DFT results

## m-zirconium(IV) oxide, Pt(Zr) defect, net spin 0 μB at charge 0 and 1 μB at charge -1
HSE06 + one-dimensional multiphonon theory results
remark: one charge is never the lowest (negative U); the host also self-traps holes; other routes probably dominate; depends on where the coupling is taken; such values missed their lab check badly, and real capture can be far faster
direct NMP hole capture cross section, 300 K, charge state -1: 4.3e-21 cm²
direct NMP hole capture cross section, 150 K, charge state -1: 8.8e-22 cm²
direct NMP hole capture cross section, 450 K, charge state -1: 3.2e-20 cm²
hole trapping coefficient at 300 K via direct multiphonon emission, trap charge state -1 prior to capture: 2.8e-14 cm³/s
Ea of the hole-capture cross-section σp(T) around 300 K (initial charge state q = -1): 0.11 eV

## wurtzite zinc monoxide (P6_3mc, No. 186), P(O) defect, net spin 1 μB at charge +6 and 0 μB at charge +5
DD-r2SCAN + one-dimensional multiphonon theory with HSE06 coupling results
remark: it has rearranged away from the named sites; the same atoms are lower as another defect; an unsure charge correction; from an extrapolated curve; other routes probably dominate; such values missed their lab check badly, and real capture can be far faster
direct nonradiative multiphonon electron capture cross section at T = 300 K, initial charge state +6: 2.2e-24 cm²